Compound  Case  Theory  Remark  Highest occupied level of the slab's upper half (relative to vacuum) [eV]  Lowest unoccupied level of the slab's upper half (relative to vacuum) [eV]
F-adsorbed Si(111) (θ = 15.6 F/nm², clean starting surface: 2×2 with adatoms and rest atoms)  periodic surface cell, 1.53 nm² in area  HSE06//r2SCAN+rVV10  a rebuilt layer, which a real surface needn't reach; r2SCAN+rVV10 missed its lab check on level shifts  -7.22  -5.24
monolayer H-terminated Ge(111) (one H per top Ge atom) after uptake of a further 1.6 H atoms per nm²  periodic surface cell, 1.25 nm² in area  HSE06//r2SCAN+rVV10  a rebuilt layer, which a real surface needn't reach; r2SCAN+rVV10 missed its lab check on level shifts  -4.86  -3.62
a rearranged form of hydroxylated tetragonal SrTiO3(001), SrO-ended, with OH that bridge two Sr and lattice OH  1.21 nm² cell  HSE06//r2SCAN+rVV10  -  -5.66  -1.96
initially bare α-quartz SiO2(0001), closed by siloxane bridges, after replacing 2.8 O per nm² by S  periodic surface cell, 1.44 nm² in area  r2SCAN+rVV10  -  -6.61  -2.27
diamond(111), with one H on each top C atom, after replacing 4.6 H per nm² by Cl  0.88 nm² cell  HSE06//r2SCAN+rVV10  r2SCAN+rVV10 missed its lab check on level shifts  -5.82  -1.11
surface obtained by adsorbing 2.7 HBr per nm² on bare a-Al2O3  periodic surface cell, 1.11 nm² in area  HSE06//r2SCAN+rVV10  a rebuilt layer, which a real surface needn't reach; one patch of a glass that a learned potential made  -8.06  -2.75
restructured a-Si3N4 with NH2 and NH groups after adsorption of 3.4 HCl molecules per nm²  periodic surface cell, 1.16 nm² in area  r2SCAN+rVV10  a rebuilt layer, which a real surface needn't reach; one patch of a glass that a learned potential made; the starting surface has a lower form  -6.42  -2.00
GaN(0001) with 3 F per 4 outermost Ga atoms, after adsorbing 7.6 HF per nm²  periodic surface cell, 1.05 nm² in area  HSE06//r2SCAN+rVV10  a rebuilt layer, which a real surface needn't reach; the polar slab has an unscreened field  -8.57  -4.46